YF3 (010) surface, reaction Y(OCH3)3* → Y vacancy + Y(OCH3)3(g) at a top Y atom (originally bonded to 8 F), 1.66 nm² surface cell | HSE06-D3(BJ)//r2SCAN+rVV10 (remark: not checked against measurements; a state may be metastable) | desorption energy of the volatile etch product: 5.82 eV
ring-C6 adsorbed on Al/Rh-terminated RhAl(110), ring-C6: a ring of bare carbon atoms | optB88-vdW//rev-vdW-DF2 (remark: the same calculation in rev-vdW-DF2 missed its lab check) | formation energy referenced to gas-phase CH4 and H2: 12.82 eV
corundum (Al2O3), beryllium dopant on an aluminum site, most stable configuration of each charge state | r2SCAN (remark: the supercell may bias an open shell's anisotropy; not checked against measurements) | minimum eigenvalue of the elastic dipole tensor P(q = +1), electron chemical potential at the VBM (positive for a defect that expands the host): -4.1 eV | median eigenvalue of Pij for q = +1 and EF = Ev (positive = lattice expansion): -3.2 eV | P_max(q = +1, EF = E_VBM), largest eigenvalue of the elastic dipole tensor (positive = expansion): 11.9 eV
amorphous Ta2O5 surface bearing 4.7 OH groups per nm², reaction [C6H5N]H* + MoO2Cl2 → [C6H5N]MoOCl2(OH)* at a full inhibitor layer of aniline (bound by aniline + OH* → C6H6N* + H2O; 3.9 per nm²), 1.27 nm² supercell | r2SCAN+rVV10 (remark: one patch of a glass that a learned potential made; the slab has a lower form) | reacting H-O distance at the transition state: 1.16 Å | reacting Mo-N distance at the transition state: 2.40 Å | reacting N-H distance at the transition state: 1.40 Å
interstitially dissolved B at the [001] symmetric tilt Σ5 (210) boundary in CsCl-type RuAl, 1 solute atom per 1.19 nm² | PBEsol (remark: not checked against measurements) | Rice-Wang change in work of separation per solute atom, solute at its most stable site on either fracture surface (negative if embrittling): -0.10 eV
diamond cubic Si, complex formed by substitutional zinc and interstitial hydrogen, total magnetic moment 1 μB for q = 0 and 0 μB for q = -1 | HISS (remark: this method missed its lab check) | (0/1-) defect level above the top of the valence band: 0.41 eV | (0/1-) defect level below the bottom of the conduction band: 1.02 eV
reactant-complex minimum on the gas-phase potential energy surface for MoOCl4 + SiF(OSiH3)3 → MoOCl3F + SiCl(OSiH3)3, singlet; second reactant: a molecular model of a fluoride; surface modeled: silica | ωB97X-D3(BJ) | r(Si–Cl) for the bond made in the reaction: 3.49 Å | Mayer bond order of the Si–Cl bond formed in the reaction: 0.02
amorphous oxide with a metal composition of In:Ga:Zn = 1:2:1, O atom (of a hydroxyl; neighbours Zn at 1.94 Å (which has 4 O), Ga at 1.96 Å (5 O), Zn at 2.23 Å (5 O); H at 0.978 Å; 0.98 Å from the defect) at interstitial H (charge +1; as a hydroxyl; nearest metals Ga at 2.3 Å, Zn at 2.4 Å, Ga at 2.5 Å, Zn at 2.7 Å and Ga at 2.9 Å), smeared by 1 eV, energy axis anchored to the peak position measured for ZnO | LAK with a full core hole on r2SCAN geometries (remark: not checked against measurements; a learned potential made the glass) | σ_peak (O K-edge absorption, 1st of 3 peaks): 1.44 Mb | O K-edge XAS peak cross-section (peak 2 of 3): 1.35 Mb | oxygen K-edge X-ray absorption cross section at peak 3 of 3: 0.50 Mb
clean Rh(111) surface, surface Rh atom (bonded to H and 9 Rh, and to Al of the adsorbate; 0.1 Å above the adsorbate-free surface's top heavy atom) beside reacted AlHMe2 (split into C2H6Al (on Rh) and H (on Rh)), surface concentration Γ = 1.01 nm⁻² | r2SCAN ΔSCF on r2SCAN+rVV10 geometries (remark: its lab check passed, but had no case like this; other products may be lower) | EB(Rh 3d5/2) (EF = 0, calibrated to one experimental line): 306.91 eV | EB(Rh 3d5/2) − EB(substrate Rh 3d5/2): -0.31 eV | initial-state Rh 3d5/2 chemical shift referenced to the substrate signal: -0.51 eV | Rh 3d5/2 final-state shift vs. the substrate line: 0.20 eV
free-standing (110) slab of monoclinic (P21/c) ZrO2 with 8 cation layers, substitutional NH on O sites, 1 per side per 39 Å² cell | r2SCAN+rVV10 (remark: not checked against measurements) | cation interlayer relaxation Δd_1,2 vs. bulk (counted from the surface inward, top and bottom averaged): -14.9 % | cation interlayer relaxation Δd_2,3 vs. bulk (counted from the surface inward, top and bottom averaged): 6.7 % | cation interlayer relaxation Δd_3,4 vs. bulk (counted from the surface inward, top and bottom averaged): -4.8 % | cation interlayer relaxation Δd_4,5 vs. bulk (counted from the surface inward, top and bottom averaged): 2.9 %
isolated neutral Co–As atom pair, lowest-energy state found, classical scattering from the repulsive branch, as a function of c.m. collision energy | scalar-relativistic ωB97M-V (remark: not checked against measurements) | σm at 100 eV: 3.60 Å² | σm at 300 eV: 2.29 Å² | σm at 1000 eV: 1.23 Å² | σm at 3000 eV: 0.618 Å²
fluorinated (-111) surface of monoclinic HfO2 with 18.3 F atoms per nm², ligand transfer F* + TiCl4 → Cl* + TiFCl3, which hands Cl to a top Hf atom (originally bonded to 5 F and 3 O; already with 1 Cl in place of as many F), 1.31 nm² surface cell | rev-vdW-DF2//r2SCAN+rVV10 (remark: r2SCAN+rVV10 missed its lab check on barriers; the saddle may be that of another motion; the starting surface has a lower form; the surface is metastable, as it has a lower form) | barrier height measured from the adsorbed state: 0.35 eV | ETS relative to the separated reactants: 0.13 eV | reverse activation barrier relative to an intermediate: 0.06 eV
regular O site near the interface between amorphous InGa3Zn2O8 and amorphous Al2O3 on top of it, 1.2 Å into the amorphous Al2O3 from interface 2, total charge +1, reaction: O-H → H on another O, sought towards the channel's middle | HISS + transition-state theory with a kT/h prefactor (remark: one path at one site in one model; not checked against measurements) | log10 kf (kf in s⁻¹, ZPE-corrected) at 125 °C: 2.8 | log10 kf (kf in s⁻¹, ZPE-corrected) at 400 °C: 7.2
amorphous Si3N4 (4.3 NH2 and 4.3 NH per nm²) with WCl5 chemisorbed at a surface N-H site as N-WCl4* after loss of HCl, reaction WCl4* + H2 → WHCl3* + HCl, 1.16 nm² surface unit cell, gas-phase pressure of 10 Pa | transition-state theory on ωB97M-V//r2SCAN+rVV10 (remark: not checked against measurements; its edge-sharing tetrahedra may be unusually reactive; one patch of a glass that a learned potential made; the slab has a lower form) | Arrhenius Ea of the reaction from the adsorbed state at 250 °C: 1.38 eV | log10[k(250 °C)/s⁻¹] for the adsorbed precursor state reacting: -2.8 | log10 of the reverse rate constant in s⁻¹ at 250 °C: 6.8 | Arrhenius activation energy for product desorption into the gas phase at 250 °C: 0.30 eV | log10 of the desorption rate constant of the gaseous product in s⁻¹ at 250 °C: 12.2 | base-10 logarithm of the reactive sticking coefficient, 250 °C: -15.8
amorphous SiO2 surface bearing 4.1 OH groups per nm², reaction [C2H3O2]* + TiCl4 → Cl* + [C2H3O2]TiCl3 at a full inhibitor layer of acetic acid (bound by AcOH + OH* → C2H3O2* + H2O; 3.4 per nm²), less one molecule per cell,, 1.45 nm² surface unit cell, gas-phase pressure of 10 Pa | transition-state theory on ωB97M-V//r2SCAN+rVV10 (remark: not checked against measurements; an unconfirmed saddle; one patch of a glass that a learned potential made; the slab has a lower form; with estimated vibrations) | log10(net TOF / s⁻¹) at 150 °C, without competing reactions: -6.1 | log10(net TOF / s⁻¹) at 250 °C, without competing reactions: -4.9 | log10(net TOF / s⁻¹) at 350 °C, without competing reactions: -4.1
breaking of the germanium-germanium bond in GeH2(GeH3)-GeH3 (a molecular model of germanium) by the OH⁻ ion in water, 1 M etchant, +3 explicit H2O, direct reaction, no adduct formed | ωB97M-V/SMD//B3LYP-D4 (remark: this method missed its lab check; the change with temperature is unreliable; ωB97M-V's barriers for Ge and SiGe are far above those from measured etch rates) | Gibbs free energy of activation ΔG‡ at 80 °C for the greatest climb from the reactants or any previously reached minimum: 120.1 kJ mol⁻¹ | lg(k/s⁻¹) per bond from Eyring theory at 80 °C and c(etchant) = 1 mol/L: -4.9
gaseous MoCl5(SH), name: pentachloro(sulfanyl)molybdenum | binary-encounter-Bethe (BEB) theory on Hartree-Fock orbitals with an ωB97M-V threshold (remark: not checked against measurements; Hartree-Fock's electronic state may differ from DFT's) | electron-impact ionization rate constant (Maxwellian EEDF, Te = 2 eV): 3.6e-16 m³/s | electron-impact ionization rate constant (Maxwellian EEDF, Te = 3 eV): 3.6e-15 m³/s | electron-impact ionization rate constant (Maxwellian EEDF, Te = 5 eV): 2.7e-14 m³/s | electron-impact ionization rate constant (Maxwellian EEDF, Te = 10 eV): 1.5e-13 m³/s
Ni2CaP2 (space group I4/mmm, tetragonal), monocrystalline with (001) top facet, current flow along [100], zero surface specularity | r2SCAN + a Boltzmann size-effect model (remark: not checked against measurements; its bulk resistivity comes from a calculation that missed its lab check) | ρ(295 K) of a square wire, w = h = 5 nm: 48.4 μΩ-cm | ρ(295 K) of a square wire, w = h = 10 nm: 33.2 μΩ-cm | ρ(295 K) of a square wire, w = h = 20 nm: 25.4 μΩ-cm
gaseous SiBr(NMe2)2⁺, singlet, cation of: bromobis(dimethylamido)silicon | ωB97X-D3(BJ) | q_Hirshfeld(Si): 0.58 e | q_Hirshfeld(Br): 0.09 e | Hirshfeld partial charge on each N(CH3)2 ligand: 0.16 e
amorphous InGaZnO4, In atom (neighbours O at 2.12, 2.14, 2.20 and 2.25 Å; H at 1.87 Å; nearest metal Zn at 2.98 Å; 1.87 Å from the defect) at an O vacancy holding one H (charge +1; as H on metal; the missing O was bonded to 2 In and 2 Zn; nearest metals In at 2.0 Å, Zn at 2.2 Å, Zn at 2.2 Å, In at 2.6 Å and Zn at 3.2 Å) | LAK on r2SCAN geometries (remark: such values missed their lab check, which had only other elements; a learned potential made the glass) | C_Q(¹¹⁵In): 278 MHz | ηQ: 0.37
CH3 on Al/Sc-terminated Al3Sc(111) | RPBE//rev-vdW-DF2 (remark: the same calculation in rev-vdW-DF2 missed its lab check) | surface binding energy of the adsorbate, Eb (negative if bound): -1.66 eV | formation energy referenced to gas-phase CH4 and H2: 0.72 eV
intermediate in the homogeneous gas-phase conversion of PtCl2(CO)2 and CH3OH into Pt(CH3O)Cl(CO)2 and HCl via protolysis, singlet spin state, no reacting bonds other than H–O (old) and Pt–O (new) | r2SCAN-D4//ωB97X-D3(BJ) (remark: not checked against measurements) | enthalpy minus the summed enthalpies of the isolated reactants, all at 298 K: 66.2 kJ mol⁻¹
amorphous Ga-Zn-O with Ga:Zn = 2:1, O atom (bonded to 1 Ga and 3 Zn; 3.19 Å from the defect) at an O vacancy holding one H (charge -1; as H on metal; the missing O was bonded to 2 Ga and 2 Zn; nearest metals Ga at 1.1 Å, Ga at 1.7 Å, Zn at 2.5 Å, Ga at 3.2 Å and Zn at 3.4 Å) | r2SCAN (remark: not checked against measurements; a learned potential made the glass; metals trap two of the electrons, and in HSE06 such forms are almost never as stable as charge +1; includes a lasting rearrangement of the glass; without the cell's charged background, about 0.2 eV higher per unit of positive charge; with the core hole its sign may differ) | initial-state ΔBE(O 1s) vs. the O mean in the defect-free film: 0.22 eV | initial-state O 1s core-level shift (CLS) from the same atom's binding energy in the pristine structure: 0.51 eV
gaseous SnBr, name: tin monobromide | ωB97M-V//ωB97X-D3(BJ) | tin 5p content of the orbital vacated by vertical electron removal: 87 % | bromine 4p content of the orbital vacated by vertical electron removal: 9 % | rms radius of the orbital vacated by ionization without geometry relaxation: 1.9 Å